Computed values

crystal & symmetry & system & functional & result & lab value \\
\hline
RuCu intermetallic & No. 164 & - & r2SCAN & volumetric mass density 10.67 g cm⁻³; E$_{compound}$ − E$_{competing}$ phases 148 meV per atom; energy of cohesion 4.95 eV per atom; D(E$_{F}$) 0.78 per eV per atom & - \\
Ti5Si3 & P63/mcm & - & r2SCAN & volumetric mass density 4.38 g cm⁻³; E$_{compound}$ − E$_{competing}$ phases -37 meV per atom; energy of cohesion 5.48 eV per atom; D(E$_{F}$) 0.49 per eV per atom & density 4.32 g/cm³ (hexagonal, theoretical density) \\
LaMgNiN$_{2}$ (lanthanum magnesium nickel nitride) & No. 59 & - & r2SCAN & volumetric mass density 5.18 g cm⁻³; energy of cohesion 4.86 eV per atom; D(E$_{F}$) 0.318 per eV per atom & - \\
AsBMg$_{4}$Se$_{4}$ & No. 36 & ISPIN = 1 & r2SCAN+rVV10 & volumetric mass density 4.31 g cm⁻³; energy of cohesion 3.84 eV per atom & - \\
ScGa4N5 & P3m1 & no spin & r2SCAN & volumetric mass density 5.68 g cm⁻³; energy of cohesion 4.83 eV per atom; D(E$_{F}$) 0.019 per eV per atom & - \\
LiTi$_{2}$VN$_{4}$ (lithium titanium vanadium nitride) & No. 166 & - & r2SCAN & volumetric mass density 4.62 g cm⁻³; E$_{compound}$ − E$_{competing}$ phases 49 meV per atom; energy of cohesion 5.85 eV per atom; D(E$_{F}$) 0.18 per eV per atom & - \\
CMgN$_{2}$ & No. 166 & - & r2SCAN & volumetric mass density 2.46 g cm⁻³; E$_{compound}$ − E$_{competing}$ phases -317 meV per atom; energy of cohesion 5.48 eV per atom & - \\
LuNbGe & P4/nmm & - & r2SCAN & volumetric mass density 9.34 g cm⁻³; energy of cohesion 5.60 eV per atom; D(E$_{F}$) 0.374 per eV per atom & - \\